PBEsol ΔSCF on r2SCAN+rVV10 geometries run on bare (110) face of RuAl, B atom (bonded to 3 F, and to 2 Ru of the surface) of intact adsorbed BF3, surface concentration Γ = 1.00 nm⁻² (remark: its lab check passed, but had no case like this) finished: B 1s binding energy (referenced to the Fermi level, calibrated to one measured line) = 192.88 eV
r2SCAN ΔSCF on r2SCAN+rVV10 geometries run on gaseous trimethylborane (BMe3), B atom (bonded to 3 C), free molecule finished: B 1s core ionization energy (vacuum-level reference, calibrated using one measured peak) = 195.92 eV, shift in B 1s core ionisation energy relative to boron attached to 3 Cl in BCl₃ gas = -4.06 eV, B 1s CLS in the initial-state approximation, relative to B bonded to 3 Cl in an isolated BCl₃ molecule = -4.73 eV, final-state contribution to the B 1s core-level shift relative to B bonded to 3 Cl in gas-phase BCl₃ = 0.67 eV
RPBE ΔSCF on r2SCAN+rVV10 geometries run on pristine (010) facet of Pnma NiSi (smallest lattice constant b), B atom (bonded to 3 Cl, and to Si of the surface) of intact adsorbed BCl3, surface concentration Γ = 0.89 nm⁻² (remark: its lab check passed, but had no case like this; the thin slab distorts; the surface is metastable, as it has a lower form; at best metastable, as a reacted form is lower) finished: B 1s binding energy (referenced to the Fermi level, calibrated to one measured line) = 191.53 eV
RPBE ΔSCF on r2SCAN+rVV10 geometries run on gaseous boron trifluoride (BF3), B atom (bonded to 3 F), free molecule finished: B 1s core ionization energy (vacuum-level reference, calibrated using one measured peak) = 202.77 eV, shift in B 1s core ionisation energy relative to boron attached to 3 Cl in BCl₃ gas = 2.79 eV
r2SCAN ΔSCF on r2SCAN+rVV10 geometries run on (0001) face of low quartz (α-SiO₂), terminated by geminal silanols at 9.7 per nm², B atom (bonded to 3 F, and to O of the surface) of intact adsorbed BF3, surface concentration Γ = 0.70 nm⁻² (remark: its lab check passed, but had no case like this) finished: EB(B 1s) (adsorbate-free surface E_vac = 0, calibrated to one experimental line) = 200.29 eV
HSE06 ΔSCF on r2SCAN+rVV10 geometries run on bare Ge(100), with buckled dimers (p(2×2)), B atom (in B2H6; bonded to 3 H, and to Ge of the surface) of reacted B2H6 (rearranged), coverage 0.78 per nm² (remark: its lab check passed, but had no case like this; other products may be lower) finished: EB(B 1s) (adsorbate-free surface E_vac = 0, calibrated to one experimental line) = 192.95 eV
PBEsol ΔSCF on r2SCAN+rVV10 geometries run on Ir(111)-(2×2) with 0.25 ML of O in fcc sites, B atom (bonded to 3 Cl, and to O of the surface) of intact adsorbed BCl3, surface concentration Γ = 0.98 nm⁻² (remark: its lab check passed, but had no case like this; partly dissociated, with a bond stretched by over 18%; a bond of the surface opens) finished: B 1s binding energy (referenced to the Fermi level, calibrated to one measured line) = 191.22 eV
PBEsol ΔSCF on r2SCAN+rVV10 geometries run on unpassivated silicon (100) in the p(2×2) tilted-dimer structure, B atom (bonded to 3 Cl, and to Si of the surface) of intact adsorbed BCl3, surface concentration Γ = 0.85 nm⁻² (remark: its lab check passed, but had no case like this; at best metastable, as a reacted form is lower) finished: EB(B 1s) (adsorbate-free surface E_vac = 0, calibrated to one experimental line) = 195.71 eV
r2SCAN ΔSCF on r2SCAN+rVV10 geometries run on Cu(111) (clean surface), B atom (bonded to 3 Br, and to 3 Cu of the surface) of intact adsorbed BBr3, surface concentration Γ = 1.14 nm⁻² (remark: its lab check passed, but had no case like this; at best metastable, as a reacted form is lower) finished: B 1s binding energy (referenced to the Fermi level, calibrated to one measured line) = 191.28 eV
PBEsol ΔSCF on r2SCAN+rVV10 geometries run on Ru(0001) with a quarter monolayer of atomic oxygen adsorbed at hcp hollows in a (2×2) arrangement, B atom (in BCl2; bonded to 2 Cl, and to O of the surface) of reacted BCl3 (split into BCl2 (on O and Ru) and Cl (on Ru)), surface concentration Γ = 0.99 nm⁻² (remark: its lab check passed, but had no case like this; other products may be lower) finished: B 1s binding energy (referenced to the Fermi level, calibrated to one measured line) = 191.43 eV
RPBE ΔSCF on r2SCAN+rVV10 geometries run on W(110) (clean surface), B atom (bonded to 4 H and B) of intact adsorbed B2H6, surface concentration Γ = 0.88 nm⁻² (remark: its lab check passed, but had no case like this; partly dissociated, with a bond stretched by over 18%; at best metastable, as a reacted form is lower) finished: B 1s binding energy (referenced to the Fermi level, calibrated to one measured line) = 189.09 eV
r2SCAN ΔSCF on r2SCAN+rVV10 geometries run on clean α-Al₂O₃(0001) surface, B atom (in BCl2; bonded to 2 Cl, and to 2 O of the surface) of reacted BCl3 (split into BCl2 (on Al and O) and Cl (on Al)), surface concentration Γ = 0.73 nm⁻² (remark: its lab check passed, but had no case like this; other products may be lower) finished: EB(B 1s) (adsorbate-free surface E_vac = 0, calibrated to one experimental line) = 198.65 eV